DFT results

r²SCAN predicts that Pb2TiO(SeO3)2ClF (space group P2_1, #4) has a calculated lowest direct bandgap including spin-orbit interaction of 2.85 eV. Experiment gives it a band gap of 3.34 eV (monoclinic).
r²SCAN predicts that the lead titanium oxide Pb4TiO6 (space group Cc, #9) has an electron effective mass m* of 1.10 m_0.